Simulation summary

Q: What does LDA give for rhombohedral CoPt3Al4 [R3, #146] (remark: doubtful: it includes the strain energy of another functional's geometry)?
A: The energy of mixing from PtAl and CoAl in the P213 structure is 27.58 meV/atom.